Calculated properties

- A-type Y2O3 [P-3m1], (10-11) surface, 22.1 Å film: DFT-HSE06 IP 2.47 eV
- HgMgSe₂(010) [Cm], 8.6 Å slab: DFT-PBEsol IP 5.85 eV
- ferberite (FeO₄W), (001) surface, 4.9 Å slab: BEEF-vdW IP 5.47 eV
- stannite CdCu₂SiTe₄(100) [I-42m], 9.1 Å slab: DFT (LDA) (remark: doubtful: the cells may differ in a second way, such as a distortion that only some of them made, so their differences needn't come from the stated change) IP 5.10 eV
- Al₂CaO₄(010) [P2₁/m], 7.5 Å slab: HSEsol IP 6.42 eV
- CdHg₂S₄Zn(11-20) [P3m1], 4.0 Å slab: DFT-r2SCAN IP 6.01 eV
- MgS₃SeZn₃(11-20) [P3m1], 3.9 Å slab: DFT (LDA) IP 6.49 eV
- Cd₃S₂Te(100) [Imm2], 4.3 Å slab: DFT-r2SCAN IP 6.01 eV